| crystal | symmetry | system | method | remark | result |
|---|---|---|---|---|---|
| cubic C | Fd-3m, #227 | interstitial Si (Si_i) | r2SCAN meta-GGA | the spin is unsure; a lower state may be missing | unpaired electrons (charge +1) 1; unpaired electrons (charge -1) 1; unpaired electrons (charge -2) 0.0; local moment on the Si atom (charge +1, in its PAW sphere) -0.01 μB; local moment on the Si atom (charge -1, in its PAW sphere) -0.01 μB |
| LaSi2 | I41/amd | off-center Si on La's site | r2SCAN meta-GGA | - | relaxation volume (216-site supercell) -3.0 Å³; distance from the defect atom to the nearest Si atom 2.49 Å; displacement of the Si defect atom from the center of its site 1.07 Å; Bader charge of the Si defect atom -0.04 e |
| interstitial Cl in amorphous In-Zn oxide (In:Zn = 2:1) | - | at a site where it rests at charge -1 as a chloride ion, with Cl bonded to In at 2.60 Å, In at 2.81 Å, In at 2.86 Å, In at 2.86 Å, Fermi level at the conduction band minimum, against ½Cl2 | DD-PBE0 | a learned potential made the glass; not checked against measurements; one site in one model | formation energy (charge -1) -0.99 eV |
| a-In–Ga–Zn–O with cation ratio In:Ga:Zn = 2:2:1 | - | O atom (neighbours Ga at 1.81 Å (which has 4 O), Zn at 2.00 Å (5 O), In at 2.15 Å (6 O), In at 2.51 Å (6 O)), defect-free, quenched sample 8 | r2SCAN meta-GGA | not checked against measurements; a learned potential made the glass | initial-state O 1s binding-energy shift (relative to its element's mean in the defect-free film) -0.13 eV |
| B at the Σ9 (221)[1-10] symmetric tilt boundary in face-centred cubic Rh | - | interstitial, 2.31 solute atoms per nm² | r2SCAN + Landauer transport | this method missed its lab check on pure metals' clean boundaries; may not be converged | specific resistance added to the clean boundary's 0.033 fΩ m²; specific resistance 0.438 fΩ m²; mean electron reflection probability 49.7 %; Landauer conductance per area 1.135 ×10¹⁵ S/m² |
| 3C-SiC | - | interstitial Ar (Ar_i) diffusion, path: the lowest for long-range travel, charge 0 | r2SCAN meta-GGA | not checked against measurements | migration barrier at a hydrostatic volume change of -1.5% 1.741 eV; migration barrier at a hydrostatic volume change of +1.5% 1.610 eV; migration barrier at -2% biaxial strain in the (001) plane in the most favourable orientation 1.803 eV; migration barrier at +2% biaxial strain in the (001) plane in the most favourable orientation 1.550 eV; migration barrier at -1% strain under uniaxial stress along [110] in the most favourable orientation 1.748 eV; migration barrier at +1% strain under uniaxial stress along [110] in the most favourable orientation 1.648 eV |
| five-coordinate site of α-AlF3(01-12) | - | reaction AlI* + F* + SiI4(g) → AlI2* + SiFI3(g) at a top Al atom (originally bonded to 5 F), 1.92 nm² cell | HSE06-D3(BJ)//r2SCAN+rVV10 | not checked against measurements; a state may be metastable | reaction energy of the ligand's uptake 0.56 eV |
| amorphous In-Ga-Zn oxide (In:Ga:Zn = 3:1:1) | - | O atom (bonded to 2 In and 2 Zn; 2.58 Å from the defect) at an O vacancy (charge +2; the missing O was bonded to 2 In and 2 Zn; nearest metals Zn at 2.2 Å, In at 2.4 Å, In at 2.5 Å, Zn at 2.7 Å and Ga at 3.4 Å) | HSE06 on r2SCAN geometries | such values missed their lab check; a learned potential made the glass | quadrupole coupling C_Q of ¹⁷O 1.98 MHz |
| HfO2 with vanadium on 12.5% of its cation sites and charge-compensating vacancies on 3.12% of its cation sites, in the polar orthorhombic Pca2_1 phase | - | stress-free, one quasi-random Hf27V4O64 cell, uniform polarization reversal with the polar and spacer layers swapping roles | r2SCAN+rVV10 | - | volume per cation site (at the transition state) 34.07 Å³; calculated band gap (at the transition state) 1.76 eV |
| alpha-Ge | - | Cr at a substitutional site (Cr_Ge), in its lowest form at each charge | r2SCAN meta-GGA | - | isotropic principal value of the elastic dipole (positive if it expands the crystal) (charge 0) 0.9 eV |
| amorphous oxide of Ga and Zn in the atomic ratio 5:1 | - | Ga atom (bonded to 4 O at 1.85 to 1.87 Å) (the higher in coupling of 2 such), defect-free, quenched sample 2 | r2SCAN with semicore states | such values missed their lab check; a learned potential made the glass | quadrupole coupling C_Q of ⁷¹Ga 21.0 MHz |
| interstitial H in amorphous In-Ga-Zn oxide (In:Ga:Zn = 2:3:1) | - | 174-atom sample no. 1, Fermi level at the conduction band minimum, against ½H2 | HISS | a learned potential made the glass; not checked against measurements; includes a lasting rearrangement of the glass | formation energy at the most stable site (charge -1, as a hydroxyl beside two trapped electrons) 0.13 eV |
| orthorhombic PdSn4 | Ccce, #68 | r2SCAN structure, axes c < a < b | r2SCAN+SOC | - | product ρλ of resistivity and mean free path (constant mean free path, along a) 19.7 ×10⁻¹⁶ Ω m²; product ρλ of resistivity and mean free path (constant mean free path, along b) 22.6 ×10⁻¹⁶ Ω m²; product ρλ of resistivity and mean free path (constant mean free path, along c) 19.5 ×10⁻¹⁶ Ω m²; product ρλ of resistivity and mean free path (constant mean free path, from the conductivity's mean over directions) 20.5 ×10⁻¹⁶ Ω m² |
| amorphous HfO2 with 6.7 OH per nm² | - | pinacolborane adsorbed, 1.19 nm² cell | optB88-vdW//r2SCAN+rVV10 | not checked against measurements; includes a surface proton's move; one patch of a glass that a learned potential made | molecular adsorption energy (negative if bound) -1.46 eV |
| clean Cu(111) surface | - | reaction OctPO3H2 → C8H18O3P* + H* (by O-H scission; OctPO3H2 = octylphosphonic acid), 1.48 nm² cell | rev-vdW-DF2//r2SCAN+rVV10 | r2SCAN+rVV10 missed its lab check on barriers; crowded by its periodic images | activation barrier (from the adsorbed state) 0.74 eV; transition-state energy (relative to the separated reactants) -0.69 eV |
| tetragonal WSi2 | I4/mmm, #139 | free-standing 1.17 nm thick (001) film, 9 atomic layers, both faces Si-terminated and cut 1.29 Å above the next W layer | PBEsol on rescaled r2SCAN geometries | not checked against measurements | excess energy over the bulk crystal (0 K) 0.403 eV/atom; excess energy per nominal surface area (0 K) 2.82 J/m² |
| borophosphosilicate glass (Si28B6P4O75, B:P:Si = 3:2:14) | - | reaction P-O + NH3 → P-NH2 + H-O of one molecule with one P-O bond, at one 1.56 Å bond picked for a low transition state, with the attacked P bonded to 4 O, and the leaving O to 1 B and 1 P at an angle of 110° to the bond | r2SCAN+rVV10 | the glass is a bond-switching model; other bonds change too; the highest of 2 saddles; includes a lasting rearrangement of the glass | zero-point correction to the transition-state energy (relative to the free gas and the empty glass) -0.02 eV |
| the reaction RhCl2* → RhCl* + Cl* on Al/Rh-terminated RhAl(110) | - | - | harmonic transition-state theory on r2SCAN+rVV10//rev-vdW-DF2 | the same calculation in rev-vdW-DF2 missed its lab check on barriers | log10 of the forward rate constant in s⁻¹ (200 °C) 9.3; log10 of the forward rate constant in s⁻¹ (300 °C) 10.0; log10 of the forward rate constant in s⁻¹ (400 °C) 10.4; log10 of the backward rate constant in s⁻¹ (300 °C, per site at unit coverages) 11.1 |
| bare Cu(111) versus amorphous TiO2 with 4.1 OH per nm² | - | initial uptake of HfCl4 after the inhibitor acetylacetone (enol) (100 Pa; a full layer wherever it stays), precursor at 10 Pa | transition-state theory on r2SCAN+rVV10 (no better than guessing on published processes) | this method missed its lab check on sticking probabilities; first steps on ideal surfaces, not a film's selectivity; one patch of a glass that a learned potential made; this approach missed its lab check on selectivity; uptake on Cu(111) may be too high | log10 of the uptake rate on Cu(111) over that on TiO2 (150 °C) 0.0 |
| a single Ta adatom on Pt(111) | - | - | r2SCAN+rVV10 | this method missed its lab check on barriers; the program warned about an electronic state | hopping diffusion barrier in the easiest direction 0.246 eV |
| rutile TiO2 | P42/mnm | Se on O's site | HSE06 hybrid DFT | - | distance from the Se atom to its nearest neighbour, O (charge +6) 1.69 Å; displacement of the Se atom from the lattice site (charge +6) 1.59 Å; distance from the Se atom to its nearest neighbour, O (charge +4) 1.72 Å; displacement of the Se atom from the lattice site (charge +4) 1.52 Å; distance from the Se atom to its nearest neighbour, Ti (charge 0) 2.38 Å; displacement of the Se atom from the lattice site (charge 0) 0.52 Å |
| gaseous SnF | - | name: tin monofluoride | binary-encounter-Bethe (BEB) theory on Hartree-Fock orbitals with an ωB97M-V threshold | not checked against measurements | total electron-impact ionization cross section at 8 eV 0.176 Å²; total electron-impact ionization cross section at 10 eV 0.660 Å²; total electron-impact ionization cross section at 12 eV 1.08 Å²; total electron-impact ionization cross section at 15 eV 1.74 Å²; total electron-impact ionization cross section at 20 eV 2.80 Å²; total electron-impact ionization cross section at 30 eV 4.14 Å² |
| reactant complex of the gas-phase ligand exchange ScCp2Cl + AlH3 → ScHCp2 + AlH2Cl | - | singlet | ωB97X-D3(BJ) | - | Sc-Cl distance (bond that the reaction breaks) 2.36 Å; Sc-Cl Mayer bond order (bond that the reaction breaks) 1.04; Al-H distance (bond that the reaction breaks) 1.64 Å; Al-H Mayer bond order (bond that the reaction breaks) 0.59; Sc-H distance (bond that the reaction forms) 1.96 Å; Sc-H Mayer bond order (bond that the reaction forms) 0.36 |
| clean W(110) surface | - | inhibitor layer of HCOOH (bound by HCOOH → CHO2* + ½ H2), 1.48 nm² cell | optB88-vdW//r2SCAN+rVV10 | r2SCAN+rVV10 missed its lab check on layers' densities and losses | reaction energy per added molecule (from 4.7 to 6.1 per nm²) -2.47 eV; reaction energy per added molecule (from 6.1 to 6.7 per nm²) -2.01 eV |